Simulation summary

r2SCAN+D3(BJ) run on C6H17AsN2O5 in P-1 (remark: doubtful: the cell isn't fully relaxed) finished: E_f = -0.5 eV atom⁻¹
HSE run on Hg₃ZnS₄ in P4̄3m, ordered, space group P4̄3m finished: cell volume per atom = 24 A^3/atom